Calculated properties

According to B3LYP, perovskite NiKF₃ [Pm-3m] has an elastic constant C33 of 145 GPa, an elastic constant C44 of 36.9 GPa and an elastic constant C66 of 36.9 GPa.